First-principles data

Ca₄Ga₃Pd [Pmm2, no. 25]
functional: r²SCAN
interband ε_2 at 3 eV: 6.5
interband ε_2 at 5 eV: 4.6

CsO₆Pa₂ [Fd3̄m, no. 227]
functional: r²SCAN
interband ε_2 at 0.5 eV: 15
interband ε_2 at 0.75 eV: 6.1
interband ε_2 at 1 eV: 2.6
interband ε_2 at 1.25 eV: 1.3
interband ε_2 at 1.5 eV: 0.90
interband ε_2 at 2 eV: 1.1

AuCu₄Tb [F4̄3m, no. 216]
functional: r²SCAN
interband ε_2 at 3 eV: 12
interband ε_2 at 5 eV: 7.6

GeIr₄La₂Sn₃ [P4̄m2, no. 115]
functional: r²SCAN
interband ε_2 at 3 eV: 12
interband ε_2 at 5 eV: 8.8

hexagonal Mn₃Sn
functional: r²SCAN
interband ε_2 at 3 eV: 12
interband ε_2 at 5 eV: 9.2

MoW [C2/m, no. 12]
functional: r²SCAN
interband ε_2 at 0.5 eV: 21
interband ε_2 at 0.75 eV: 25
interband ε_2 at 1 eV: 21
interband ε_2 at 1.25 eV: 18
interband ε_2 at 1.5 eV: 20
interband ε_2 at 2 eV: 29

Y2WCoSi2C [Cm]
functional: r²SCAN
interband ε_2 at 0.5 eV: 46
interband ε_2 at 0.75 eV: 25
interband ε_2 at 1 eV: 27
interband ε_2 at 1.25 eV: 24
interband ε_2 at 1.5 eV: 18
interband ε_2 at 2 eV: 18

Sn6SeS5 [C2/m]
functional: r2SCAN+rVV10
interband ε_2 at 3 eV: 23
interband ε_2 at 5 eV: 6.1

V₂P (divanadium phosphide) [P6̄2m, no. 189]
functional: r²SCAN
interband ε_2 at 0.5 eV: 91
interband ε_2 at 0.75 eV: 70
interband ε_2 at 1 eV: 48
interband ε_2 at 1.25 eV: 50
interband ε_2 at 1.5 eV: 52
interband ε_2 at 2 eV: 25

pyrochlore Ca₂Ir₂O₇
functional: r²SCAN
interband ε_2 at 0.5 eV: 39
interband ε_2 at 0.75 eV: 35
interband ε_2 at 1 eV: 20
interband ε_2 at 1.25 eV: 8.0
interband ε_2 at 1.5 eV: 2.8
interband ε_2 at 2 eV: 0.71

CaIn₆La [P4/mmm, no. 123]
functional: r²SCAN
interband ε_2 at 3 eV: 6.8
interband ε_2 at 5 eV: 5.5

Fe₂GaZr₂ [P4/mbm, no. 127]
functional: r²SCAN
interband ε_2 at 3 eV: 17
interband ε_2 at 5 eV: 11

Al₅Ba₂SnSr₃ [P6̄m2, no. 187]
functional: r²SCAN
interband ε_2 at 3 eV: 13
interband ε_2 at 5 eV: 4.4

IrMn₂Ru [P4/mmm, no. 123]
functional: r²SCAN
interband ε_2 at 0.5 eV: 37
interband ε_2 at 0.75 eV: 36
interband ε_2 at 1 eV: 32
interband ε_2 at 1.25 eV: 29
interband ε_2 at 1.5 eV: 36
interband ε_2 at 2 eV: 41

NiAs-type titanium arsenide [P6₃/mmc, no. 194]
functional: r²SCAN
interband ε_2 at 0.5 eV: 29
interband ε_2 at 0.75 eV: 27
interband ε_2 at 1 eV: 29
interband ε_2 at 1.25 eV: 21
interband ε_2 at 1.5 eV: 15
interband ε_2 at 2 eV: 17

BaCuLaSi₃ [Fmmm, no. 69]
functional: r²SCAN
interband ε_2 at 0.5 eV: 20
interband ε_2 at 0.75 eV: 16
interband ε_2 at 1 eV: 16
interband ε_2 at 1.25 eV: 15
interband ε_2 at 1.5 eV: 14
interband ε_2 at 2 eV: 15

Y3Mg2Au3Cd [Amm2]
functional: r²SCAN
interband ε_2 at 3 eV: 7.6
interband ε_2 at 5 eV: 6.8

Mo₆TaV [Cmmm, no. 65]
functional: r²SCAN
interband ε_2 at 3 eV: 22
interband ε_2 at 5 eV: 18

AuRu₂Y₃ [P4/mmm, no. 123]
functional: r²SCAN
interband ε_2 at 0.5 eV: 66
interband ε_2 at 0.75 eV: 46
interband ε_2 at 1 eV: 33
interband ε_2 at 1.25 eV: 25
interband ε_2 at 1.5 eV: 17
interband ε_2 at 2 eV: 13

Ba₂In₂LaSb₄ [C2/m, no. 12]
functional: r2SCAN+rVV10
interband ε_2 at 0.5 eV: 9.6
interband ε_2 at 0.75 eV: 8.5
interband ε_2 at 1 eV: 9.0
interband ε_2 at 1.25 eV: 8.0
interband ε_2 at 1.5 eV: 8.9
interband ε_2 at 2 eV: 9.8

AgAl₄Cu₃Y₂ [P4̄m2, no. 115]
functional: r²SCAN
interband ε_2 at 3 eV: 9.8
interband ε_2 at 5 eV: 8.1

Al₈Cu₄Yb [I4/mmm, no. 139]
functional: r²SCAN
interband ε_2 at 3 eV: 21
interband ε_2 at 5 eV: 6.1

Ba10Sb4O3 [I4/mmm]
functional: r2SCAN+rVV10
interband ε_2 at 0.5 eV: 23
interband ε_2 at 0.75 eV: 9.5
interband ε_2 at 1 eV: 2.9
interband ε_2 at 1.25 eV: 0.89
interband ε_2 at 1.5 eV: 0.65
interband ε_2 at 2 eV: 2.6

As (arsenic) [Cmce, no. 64]
functional: r2SCAN+rVV10
interband ε_2 at 0.5 eV: 1.4
interband ε_2 at 0.75 eV: 1.1
interband ε_2 at 1 eV: 1.2
interband ε_2 at 1.25 eV: 4.5
interband ε_2 at 1.5 eV: 4.3
interband ε_2 at 2 eV: 6.8